Formula; Space group; Theory; Density [g/cm³]; Energy above competing phases [meV/atom]; States at Fermi level [per eV per atom]
Sc₂SiSb; Cmcm, No. 63; DFT (PBEsol); 4.76; 79; 0.35